Computed values

Crystal  Space group  System  Method  Remark  Result
orthorhombic ScTa$_{2}$Ru (010)  #71  4.5 Å film  HISS  -  electronic DOS in a window of about ±0.2 eV centered on the Fermi energy 0.830 states/eV per atom
tetragonal CaLaZn (100)  #107  9.0 Å film  BEEF-vdW  -  work function Φ 3.20 eV
LaRhP  I41md  -  r²SCAN+SOC  -  electronic DOS in a window of about ±0.2 eV centered on the Fermi energy 0.529 states/eV per atom
Mn3TeO8  C2/m  N substituting for O (site 1 of 3), 4.17% N  r²SCAN+rVV10  not the ground state  electronic DOS in a window of about ±0.4 eV centered on the Fermi energy 0.143 states/eV per atom; spin polarization near E$_{F}$ 95.36 %; net spin magnetic moment per cell 32 μB; largest on-site spin moment 3.354 μB
monoclinic Zr$_{2}$NbSnS$_{6}$Te$_{2}$  #8  -  r²SCAN+D3(BJ)  -  electronic DOS in a window of about ±0.4 eV centered on the Fermi energy 0.251 states/eV per atom; mixing enthalpy with respect to P3m1 ZrSnS$_{3}$Te and P3m1 ZrNbS$_{3}$Te -3.290 meV atom⁻¹
hexagonal Nb$_{4}$AuSiC$_{2}$  #187  -  DFT (PBEsol)  -  electronic DOS in a window of about ±0.4 eV centered on the Fermi energy 0.500 states/eV per atom
hexagonal Sc$_{2}$TiB$_{6}$  #191  -  hybrid DFT (HSE06)  -  calculated energy gap 0.00 eV
tetragonal Ir$_{3}$Ni (100)  #139  3.7 Å film  DFT (LDA)  -  calculated energy gap 0.00 eV
orthorhombic La$_{2}$Cu$_{4}$AlSn$_{3}$  #21  -  HSE12  -  electronic DOS in a window of about ±0.4 eV centered on the Fermi energy 0.299 states/eV per atom
hexagonal ScS  #194  titanium on the scandium site (TiSc), 1 in 18  HSE12s  -  net spin magnetic moment per cell 2.405 μB; largest on-site spin moment 1.374 μB
trigonal Sc$_{3}$Si$_{5}$  #157  neutral hydrogen interstitial (H$_{\mathrm{i}}$), 24-atom cell  DFT (r2SCAN)  -  greatest distance moved by any host atom 0.168 Å
orthorhombic Ta$_{2}$Nb$_{3}$Mo  #38  -  DFT (r2SCAN)  -  mass density 11.60 g/cm^3; average nearest-neighbor distance 2.763 Å; a 4.712 Å; unit-cell parameter b 3.272 Å; cell parameter along the c axis 13.67 Å; average distance d$_{avg}$ from Nb to the 8 nearest atoms 2.839 Å
triclinic LaRhAl$_{11}$  #2  neutral native rhodium interstitial (Rh$_{\mathrm{i}}$), 26-atom cell, from the pure elements  r²SCAN+rVV10  doubtful: it includes the strain energy of another functional's geometry  formation energy -0.56 eV
tetragonal Pt$_{4}$PdNi$_{5}$ (110)  #123  7.6 Å film  EAM (force field)  -  surface energy per unit area 2.31 J/m^2
MnPdP  P4/nmm  (100) surface, 7.3 Å film  DFT (PBEsol)  -  magnetization M 0.78 Bohr magnetons per atom
tetragonal Ba$_{2}$Ag$_{4}$InSn$_{3}$  #115  neutral silver vacancy (VAg) (site 2 of 3), 30-atom cell  DFT (PBEsol)  -  electronic DOS in a window of about ±0.4 eV centered on the Fermi energy 0.538 states/eV per atom
Cu2ZnSnS4  I-42m  Nb substituting for Sn, 1 in 4  DFT (LDA)  doubtful  net spin magnetic moment per cell 0.476 μB; largest on-site spin moment 0.274 μB
CsSrBi  P4/nmm  (100) surface, 11.4 Å film  DFT (r2SCAN)  -  electron affinity χ 1.97 eV
stannite Cu$_{2}$ZnGeTe$_{4}$  -  cobalt on the copper site (CoCu), 1 in 8  DFT (r2SCAN)  -  a 6.049 Å; cell parameter along the c axis 11.97 Å; average distance from the impurity site to the 4 nearest atoms 2.562 Å; relative change in mean atomic volume 0.608 %
trigonal K$_{2}$SrPbGe$_{2}$O$_{7}$  #143  -  MACE-MPA-0 (machine-learned potential)  -  maximum zone-centre phonon frequency ω$_{max}$ of the modelled cell 769.6 cm⁻¹
Mn4GaAl  Cmmm  -  HISS  -  electronic DOS in a window of about ±0.2 eV centered on the Fermi energy 0.458 states/eV per atom
tetragonal LaCoBN (100)  #129  5.5 Å film  DFT (r2SCAN)  -  work function Φ 3.12 eV
rhombohedral Li$_{7}$TaO$_{6}$  #146  silicon on the lithium site (SiLi) (site 3 of 3), 3.57% Si  r²SCAN+rVV10  -  net spin magnetic moment per cell 1 μB
ZrNbMn2  P4/mmm  -  DFT (PBEsol)  -  mean atomic volume 14.7 Å3/atom
trigonal Hf$_{3}$Ta$_{2}$S$_{3}$Se$_{7}$  #156  chlorine on the selenium site (ClSe) (site 4 of 7), 1 in 21  PET-OMAD-S (machine-learned potential)  doubtful: it includes the strain energy of another functional's geometry  substitution energy -0.72 eV
tetragonal Fr$_{2}$ZnF$_{4}$  #139  sulfur on the fluorine site (SF) (next to 1 Zn), 1 in 20  GAM  -  net spin magnetic moment per cell 1 μB; largest on-site spin moment 0.542 μB
orthorhombic Sr$_{2}$GeO$_{4}$  #40  -  GW (G₀W₀@r²SCAN)  -  calculated largest energy gap near the Fermi level 5.317 eV; calculated occupied-unoccupied gap 5.317 eV
UCu2As2  P-3m1  -  PBEsol+SOC  -  electronic DOS in a window of about ±0.4 eV centered on the Fermi energy 0.954 states/eV per atom; largest on-site spin moment 1.701 μB; maximum absolute site-resolved orbital moment m$_{orb}$ 2.279 μB
MgSc2Hf  R-3m  -  DFT (PBEsol)  -  Θ$_{D}$ (elastic) 273.5 K
tetragonal Ba$_{5}$Bi$_{2}$OSe  #123  bromine on the selenium site (BrSe), 1 in 4  WC  doubtful  substitution energy 0.23 eV
TaIr7  Fm-3m  neutral C interstitial, 32-atom cell  AM05  -  electronic DOS in a window of about ±0.4 eV centered on the Fermi energy 0.715 states/eV per atom
orthorhombic Hf$_{2}$N  #58  -  BEEF-vdW  doubtful: it includes the strain energy of another functional's geometry  ΔH$_{f}$ -1.19 eV/atom